Calculated properties

## TlAl2AsSe6 (P1)
r2SCAN+rVV10 results
remark: without LO-TO splitting
maximum zone-center phonon frequency (no LO-TO splitting): 406 cm⁻¹